SrH4O3 (Pmc21), -1.6% biaxial strain in the (100) plane
functional: HSE06@PBE
calculated band gap: 6.25 eV

wurtzite zinc monosulfide (P63mc), -1% biaxial strain in the (0001) plane
functional: DFT-PBEsol
calculated band gap: 1.94 eV
measured: unstrained ZnS (2H, P63mc): band gap = 3.91 eV (2 K, gap at Gamma)